First-principles data

Compound, Space group, Method, Remark, Result
LiAgAlGaS4, I-4, HSE06 hybrid DFT, -, VRH shear modulus G 23.81 GPa; E_VRH 62.50 GPa; C11 77.11 GPa; C12 40.84 GPa; C13 47.71 GPa; C33 73.73 GPa
indium gallium aluminum nitride In2GaAl3N6, Pm, DFT (PBEsol), -, VRH shear modulus G 88.36 GPa; E_VRH 226.7 GPa; Poisson's ratio (Hill) 0.283; empirically estimated Vickers hardness 13.34 GPa
H4NI, P4/nmm, rev-vdW-DF2, -, VRH shear modulus G 8.13 GPa; E_VRH 20.04 GPa; C11 24.10 GPa; C12 12.43 GPa; C13 4.64 GPa; C33 21.99 GPa
CdHgSeTe, Pmc2_1, PET-OMat-S (machine-learned potential), -, VRH shear modulus G 13.40 GPa; E_VRH 35.88 GPa; Poisson's ratio (Hill) 0.339
Ir-Co-Al compound Ir2CoAl, P3m1, r2SCAN meta-GGA, doubtful, VRH shear modulus G 138.8 GPa; E_VRH 350.4 GPa; C11 476.5 GPa; C12 143.4 GPa; C13 127.4 GPa; C33 462.7 GPa
PtNi2PdGe2Si2, I4mm, PET-OMat-S (machine-learned potential), -, VRH shear modulus G 43.87 GPa; E_VRH 119.5 GPa; highest Γ-point phonon frequency of the simulation cell 384.8 cm^-1; alloy formation enthalpy from the Pmm2 parent compounds PtNi3Ge2Si2 and PtPd3Ge2Si2 21.22 meV per atom; Poisson's ratio (Hill) 0.362; polycrystalline longitudinal sound velocity 4.703 km/s
Ti-Pt-Al compound Ti2PtAl3, P6_3/mmc, PET-OMat-S (machine-learned potential), -, VRH shear modulus G 84.92 GPa; E_VRH 210.7 GPa; C11 235.9 GPa; C12 64.78 GPa; C13 89.24 GPa; C33 266.6 GPa
tantalum niobium nickel silicide TaNb3Ni4Si4, Pm, SevenNet-l3i5 (machine-learned potential), -, VRH shear modulus G 80.22 GPa; E_VRH 213.0 GPa; highest Γ-point phonon frequency of the simulation cell 394.1 cm^-1; alloy formation enthalpy from the Pnma parent compounds NbNiSi and TaNiSi -1.354 meV per atom; Poisson's ratio (Hill) 0.328; polycrystalline longitudinal sound velocity 6.178 km/s